DFT results

According to r2SCAN+D3(BJ), In4Ga2Te3Se3 (P3m1) (-1.2% biaxial strain in the (0001) plane) has an E<sub>strain</sub> of 2.478 meV atom⁻¹ and an average in-plane stress (tensile positive) of -1.055 GPa.
According to SevenNet-0 (machine-learned potential), orthorhombic CaN<sub>6</sub> (No. 70) (-3.6% biaxial strain in the (100) plane, other dimensions held) has an E<sub>strain</sub> of 10.45 meV atom⁻¹ and an average in-plane stress (tensile positive) of -3.629 GPa.
According to PET-OMat-S (machine-learned potential), rhombohedral CsLaS<sub>2</sub> (No. 166) (+1.6% biaxial strain in the (11-20) plane) has an E<sub>strain</sub> of 3.774 meV atom⁻¹ and an average in-plane stress (tensile positive) of 1.107 GPa.
According to PET-OMat-S (machine-learned potential), tetragonal Mn<sub>4</sub>NiAl<sub>5</sub> (No. 123) (-1% biaxial strain in the (100) plane) has an E<sub>strain</sub> of 2.378 meV atom⁻¹ and an average in-plane stress (tensile positive) of -2.960 GPa.
At the DFT-PBEsol level, zircon-type hafnium(IV) silicate (-1% biaxial strain in the (001) plane) shows an E<sub>strain</sub> of 3.011 meV atom⁻¹ and an average in-plane stress (tensile positive) of -4.302 GPa.
According to DFT (LDA), Ge4SeTe3 (Pm) (+0.8% uniaxial strain along [100]) has an E<sub>strain</sub> of 0.165 meV atom⁻¹ and a σ<sub>uniaxial</sub> (tensile > 0) of 0.399 GPa.
At the rVV10 level, Na2H11PO8 (Pmn21) (+1.5% uniaxial strain along [100]) shows an E<sub>strain</sub> of 0.283 meV atom⁻¹ and a σ<sub>uniaxial</sub> (tensile > 0) of 0.637 GPa.
According to DFT-PBEsol, tetragonal germanium disulphide (No. 122) (-1.5% uniaxial strain along [001]) has an E<sub>strain</sub> of 0.239 meV atom⁻¹ and a σ<sub>uniaxial</sub> (tensile > 0) of -0.178 GPa.
At the PET-OMAD-S (machine-learned potential) level, monoclinic Li<sub>7</sub>Mg<sub>5</sub>Ni<sub>4</sub>Ag<sub>2</sub> (No. 8) (-1% biaxial strain in the (001) plane) shows an E<sub>strain</sub> of 0.992 meV atom⁻¹ and an average in-plane stress (tensile positive) of -1.080 GPa.
According to MACE-MPA-0 (machine-learned potential), orthorhombic TiAl<sub>2</sub> (No. 65) (+6.75% shear strain between [001] and [010]) has an E<sub>strain</sub> of 22.44 meV atom⁻¹ and a τ<sub>shear</sub> of 6.777 GPa.
According to EAM (force field), tetragonal WAl<sub>8</sub> (No. 139) (+1% biaxial strain in the (001) plane) (remark: doubtful: it relaxed to a cell whose proportions differ from the given one's by over 8%) has an E<sub>strain</sub> of 0.926 meV atom⁻¹ and an average in-plane stress (tensile positive) of 0.847 GPa.
According to MACE-MPA-0 (machine-learned potential), chalcopyrite zinc germanium diarsenide (No. 122) (+0.8% uniaxial strain along [100]) has an E<sub>strain</sub> of 0.236 meV atom⁻¹ and a σ<sub>uniaxial</sub> (tensile > 0) of 0.406 GPa.